{"formula": "gas-phase reaction CH3C(O)OH + cyclo[OSiH2OSiH2OSiH2] → CH3C(O)OSiH2OSiH2OSiH2OH", "case": "second reactant: a molecular model of a siloxane ring of three Si; surface modeled: silica", "xc": "transition-state theory with Eckart tunneling on r2SCAN-D4//ωB97X-D3(BJ)", "remark": "not checked against measurements", "log10 rate constant (cm3 molecule-1 s-1, 100 °C, high-P limit)": -21.6, "log10 rate constant (cm3 molecule-1 s-1, 200 °C, high-P limit)": -20.1, "log10 rate constant (cm3 molecule-1 s-1, 300 °C, high-P limit)": -19.2, "log10 rate constant (cm3 molecule-1 s-1, 400 °C, high-P limit)": -18.5}
{"formula": "ruthenium", "sg": "P6₃/mmc, hexagonal", "case": "Al on Ru's site at the coherent twin boundary on (10-12)", "xc": "DFT-r2SCAN", "remark": "not checked against measurements; the reference site may not be converged", "ΔE_seg (smaller-volume site in the fault plane, negative = segregation favored) [eV]": -0.526}
{"formula": "AlBrCl₂ adsorbed on the (110) facet of Al₃Ta with Al as the terminating layer", "xc": "detailed balance with unit sticking on rev-vdW-DF2", "remark": "this method missed its lab check on binding energies", "log10(k_des/s⁻¹) at 200 °C": -7.2, "log10(k_des/s⁻¹) at 300 °C": -3.0, "log10(k_des/s⁻¹) at 400 °C": -0.1}
{"formula": "bulk wurtzite (P63mc) AlN", "xc": "r2SCAN+rVV10", "remark": "not checked against measurements", "volume per cation [Å³]": 20.70}
{"formula": "Hf₀.₅Zr₀.₅O₂ in the polar orthorhombic Pca2_1 structure with La replacing 6.25% and Ti replacing 3.12% of the cations, charge-balanced by vacancies on 1.56% of the O sites", "case": "zero stress, one Zr₁₅Hf₁₄La₂TiO₆₃ SQS supercell, coherent switching path through the t-phase", "xc": "HSE06 on r2SCAN+rVV10 geometries", "remark": "not checked against measurements", "ΔEsw (switching barrier) [meV per formula unit]": 27.3}
{"formula": "amorphous InGaZnO₄ with a low mass density of 5.24 g cm⁻³", "case": "O atom (neighbours Ga at 1.83 Å (which has 4 O), Ga at 1.86 Å (5 O), Zn at 1.95 Å (3 O)), pristine structure from quench run 3, 1 eV line broadening, absolute energy scale set by the measured peak of ZnO", "xc": "r2SCAN with half a core hole", "remark": "such values missed their lab check; a learned potential made the glass", "O K-edge absorption onset at a cross section of 0.25 Mb [eV]": 532.55, "intensity-weighted mean energy of the O K-edge absorption (528–548 eV) [eV]": 539.37, "energy of the 1st of 2 peaks in the oxygen K-edge X-ray absorption spectrum [eV]": 536.8, "O K-edge absorption peak energy (2nd of 2 peaks) [eV]": 539.4}
{"formula": "Ge-H bond cleavage in GeH(SiH₃)F-H (SiGe cluster model) by aqueous OH⁻", "case": "3 extra explicit H2O, [etchant] = 1 M, associative pathway", "xc": "DLPNO-CCSD(T)/CBS//B3LYP-D4 plus ωB97M-V/SMD solvation", "remark": "this method missed its lab check; in ωB97M-V/SMD it lies below a neighboring minimum, so is no barrier from that side", "Gibbs free energy change at 25 °C from the isolated reactants to the third transition state (transfer of hydrogen) [kJ mol⁻¹]": 93.2}
{"formula": "otherwise H-covered Si(001)-2×1", "case": "reaction GeH2(g) → GeH2* (addition to dangling bonds; the Ge atom bridges the two sites) at the two atoms of one dimer (bare Si and bare Si), 2.36 nm² cell", "xc": "HSE06-D3(BJ)//r2SCAN+rVV10", "remark": "not checked against measurements; one of the step's bonds has already formed", "E_ads before reaction (negative = bound) [eV]": -2.09}
{"formula": "amorphous oxide with a metal composition of In:Ga:Zn = 1:3:2", "case": "Zn atom (bonded to 4 O at 1.93 to 2.00 Å), defect-free, melt-quenched sample 7", "xc": "HSE06 on r2SCAN geometries", "remark": "such values missed their lab check; a learned potential made the glass", "⁶⁷Zn C_Q [MHz]": 15.1}
{"formula": "copper", "sg": "Fm3̄m, cubic", "case": "Ta on Cu's site at the 1/2⟨110⟩ 60° dislocation, 1/2⟨110⟩(111) slip system, dislocation line along ⟨110⟩, one defect every 7.6 Å along the dislocation", "xc": "r2SCAN on PBEsol geometries", "remark": "this method missed its lab check", "defect–dislocation binding energy, positive for attraction [eV]": 0.28}
{"formula": "4H-SiC", "sg": "P63mc", "case": "vacancy of Si next to interstitial O, 4H polytype, charge +1, spin 1/2, on the hexagonal site of Si, about Cs symmetry, nucleus: C with 4 Si at 1.88 to 1.89 Å, 2.88 Å from the atom with the most spin, mean of 2 alike", "xc": "DD-PBE0 on HSE06 geometries", "remark": "a lower, rearranged state exists", "A_iso(¹³C) [MHz]": 18.6, "axial component b of the carbon-13 hyperfine tensor (A∥ = a + 2b) [MHz]": 4.27, "atomic spin population (Voronoi partitioning) [electrons]": 0.040}
{"formula": "Pt2Al3", "sg": "P-3m1", "case": "0.2 at.% excess Al", "xc": "r2SCAN + transition-state theory with r2SCAN vibrations", "remark": "this method missed its lab check on diffusion in compounds; a lower path may exist", "Ea(Al, ∥ c, 300 °C) for net transport, non-tracer [eV]": 1.43, "log10 of the mass-transport (non-tracer) diffusion coefficient of Al along the c axis in cm²/s at 100 °C": -22.1, "log10 of the mass-transport (non-tracer) diffusion coefficient of Al along the c axis in cm²/s at 300 °C": -15.4, "log10 of the mass-transport (non-tracer) diffusion coefficient of Al along the c axis in cm²/s at 400 °C": -13.5, "D0,c(Al), net-transport diffusivity, not tracer [cm²/s]": 0.002, "activation volume ΔV* of the net-transport diffusion coefficient of Al along c (not the tracer coefficient) [atomic volumes]": -0.55}